First-principles data

formula & space group & case & functional & remark & substitution energy E$_{sub}$ [eV] \\
\hline
Nb2S & C2/m & Cl substituting for S (site 1 of 2), 1 in 12 & DFT-PBEsol & - & 1.6 \\
LaPdCuZn & R3m & In substituting for Zn, 1 in 8 & hybrid DFT (HSE06) & - & -0.1 \\
NbW$_{2}$MoS$_{8}$ & No. 44 & gallium substituting for tungsten, sublattice concentration 1/4 & PET-OMat-S (machine-learned potential) & doubtful: it includes the strain energy of another functional's geometry & 3.9 \\
ScAgGa & No. 157 & platinum substituting for silver (next to 3 Ga and 6 Sc), sublattice concentration 1/9 & BEEF-vdW & - & -2.3 \\
HfTaC$_{2}$ & No. 166 & tungsten substituting for tantalum, sublattice concentration 1/7 & PET-OMAD-S (machine-learned potential) & - & 1.6 \\
Ti$_{6}$ZnBi & No. 187 & silver substituting for bismuth, sublattice concentration 1/6 & r2SCAN+SOC & doubtful: it includes the strain energy of another functional's geometry & 0.8 \\
Sc$_{2}$S & No. 186 & chlorine substituting for sulfur, sublattice concentration 1/8 & GAM & doubtful: it includes the strain energy of another functional's geometry & 0.8 \\
Cu$_{3}$GaAl$_{2}$Se$_{6}$ & No. 5 & arsenic substituting for selenium (site 4 of 6), sublattice concentration 1/12 & r2SCAN+D3(BJ)-ATM & - & 1.4 \\
half-Heusler HfIrSb & - & niobium substituting for hafnium, sublattice concentration 1/16 & hybrid DFT (HSE06) & doubtful: it includes the strain energy of another functional's geometry & 2.4 \\
ZrTiTe4 & P2/m & Sb substituting for Zr, 1 in 4 & SevenNet-l3i5 (machine-learned potential) & doubtful: it includes the strain energy of another functional's geometry & 2.6 \\
Ge-III & - & cadmium at a substitutional site (site 1 of 2), sublattice concentration 1/48 & r2SCAN+rVV10+SOC & doubtful: it includes the strain energy of another functional's geometry & 1.6 \\
Zr$_{2}$RhPt$_{3}$Si$_{4}$ & No. 115 & scandium substituting for zirconium, sublattice concentration 1/8 & DFT (r2SCAN) & - & -0.3 \\